Calculated properties

[r²SCAN on HSE06 geometries] HfO2 (Pca21), F on O's site next to F on O's site, charge -1, spin 1/2, on the O site with 3 Hf at a mean 2.10 Å and the O site with 4 Hf at a mean 2.18 Å, about C1 symmetry, nucleus: O with 3 Hf at 2.02 to 2.18 Å, 2.18 Å from the atom with the most spin (remark: this charge is never the stable one; the electron may be partly the host's own): ¹⁷O CQ = 1.76 MHz, net unpaired spin inside the atomic Voronoi polyhedron = 0.050 electrons